DFT results

r2SCAN meta-GGA run on CaLaRh2Ga4 (Amm2) finished: bare conduction-electron plasma energy Ep = 4.12 eV, unscreened plasma energy (minimum over polarisation directions) = 3.78 eV, energy of the lowest-lying plasmon = 13.74 eV, localised surface plasmon Q factor (−ε1/ε2) for 633 nm light = 0.16, total solar absorptance of an opaque surface = 41 %, luminous transmittance T_lum for a 10 nm thin film = 31 %